{"formula": "boundary diffusion of Ge in hcp Ru along the (10-11)[1-210] symmetric tilt boundary", "xc": "RPBE", "remark": "the same calculation in r2SCAN missed its lab check", "solute segregation energy from the preferred site in bulk ruthenium (negative for binding) [eV]": -0.64}